Computed values

Q: What does DFT-r2SCAN give for tin-doped AlAs (F-43m) with a dopant concentration of 3.4×10²⁰ atoms/cm³ (1.56% of the aluminum replaced) (periodically repeated neutral dopants, lattice constants fixed at the undoped r2SCAN values, no SOC) (remark: not checked against measurements; its carriers are neither clearly free nor bound)?
A: The v_doped/v_undoped (conduction band velocity, supercell folding corrected, at the filling level for one electron per dopant) is 0.93, the conduction-band unfolding weight at the nominal Fermi energy for one electron per impurity is 84 %, the Sn character of the CB (at EF for 1 e⁻ per dopant) is 12 % and the site-projected conduction-band weight (replaced atom, before doping, at the level reached with one electron per dopant) is 0.9 %.

Task: estimate the DFT-r2SCAN result for monoclinic β-Ga2O3 (C2/m) with 1.67% of the Ga atoms replaced by Ce (6.3×10²⁰ cm⁻³) (neutral dopant in a periodic supercell, site coordinated by 6 O, undoped r2SCAN lattice parameters, without SOC) (remark: not checked against measurements; dopant states pin the Fermi level, so the carrier count is an estimate).
Answer: band velocity relative to the undoped band's (corrected for the array's band folding, conduction band, at the level that 0.5 electrons per dopant would reach) 0.98, spectral weight kept by the unfolded band (conduction band, at the level that 0.5 electrons per dopant would reach) 95 %, share of the band on Ce (conduction band, at the level that 0.5 electrons per dopant would reach) 1.1 % and share of the band on the replaced atom before doping (conduction band, at the level that 0.5 electrons per dopant would reach) 0.9 %

Task: estimate the DFT-r2SCAN result for S-doped AlN (P63mc, 2.78% of N sites substituted, 1.3×10²¹ cm⁻³) (periodic array of neutral dopants, undoped r2SCAN lattice, site symmetry m, no SOC) (remark: not checked against measurements).
Answer: v_doped/v_undoped (conduction band velocity, supercell folding corrected, at the filling level for one electron per dopant) 0.94, conduction-band unfolding weight at the nominal Fermi energy for one electron per impurity 84 %, S character of the CB (at EF for 1 e⁻ per dopant) 2.8 % and site-projected conduction-band weight (replaced atom, before doping, at the level reached with one electron per dopant) 1.0 %

Task: estimate the TASK on r²SCAN+rVV10 geometries result for HfS2 (P-3m1) with P on 1.04% of the S sites (3.1×10²⁰ cm⁻³) (layered bulk, neutral dopants in a periodic supercell, undoped r2SCAN+rVV10 lattice parameters, without SOC) (remark: not checked against measurements).
Answer: band velocity ratio to the undoped crystal, valence band, unfolded from the dopant superlattice, at the one-hole-per-dopant level 0.95, retained spectral weight of the unfolded valence band at the energy corresponding to one hole per dopant 82 %, phosphorus share of the valence band at the level one hole per dopant would reach 5.1 % and pristine-crystal projected weight of the VB on the substituted atom at the level one hole per dopant would reach 1.0 %